DFT results

rhombohedral HgSiO₃ [R3̄, no. 148] by r²SCAN0 → E_f -1.93 eV/atom
tetragonal Li₅Sr₂Mg₂O₂F₉ [P4mm, no. 99] by r²SCAN → E_f -3.43 eV/atom